{"formula": "ordered Zn0.25Cd0.75Te", "sg": "Pm-3m, cubic", "xc": "PET-OMAD-S (machine-learned potential)", "remark": "doubtful: the cell and its end members may not have kept one structure", "ΔE_mix vs. Fm-3m CdTe and Fm-3m ZnTe [meV per atom]": 20.47}